DFT results

## tetragonal Cr3CoAl4 (P4/mmm)
r²SCAN results
average DOS within approximately ±0.2 eV of the Fermi level: 0.370 states/eV per atom
electron spin polarization in an energy window around E_F: -47.26 %
highest spin moment of any atom: 2.926 μ_B

## tetragonal Y2CuZn4Ga3 (P-4m2)
PBEsol+SOC results
average DOS within approximately ±0.2 eV of the Fermi level: 0.345 states/eV per atom

## CoBiO3 (Pm-3m)
PBEsol results
average DOS within approximately ±0.2 eV of the Fermi level: 0.781 states/eV per atom
electron spin polarization in an energy window around E_F: -79.36 %
highest spin moment of any atom: 1.325 μ_B
experiment: CoBiO3 (tetragonal, P4mm): ordered moment 2.93 μB (for Co, 300 K)

## tetragonal TiZnMg2 (P4/mmm)
WC results
average DOS within approximately ±0.2 eV of the Fermi level: 0.867 states/eV per atom
average Fermi velocity: 3.161 10⁵ m/s